Computed values

EAM (force field) predicts that Pd2AuMg (P42/mmc) (+0.5% uniaxial strain along [110]) has a strain energy per atom of 0.088 meV atom⁻¹ and a uniaxial normal stress (compression negative) of 0.343 GPa.

r²SCAN+SOC predicts that Zr4Ti2TaBi (Amm2) has a volume per atom of 21.1 A^3/atom.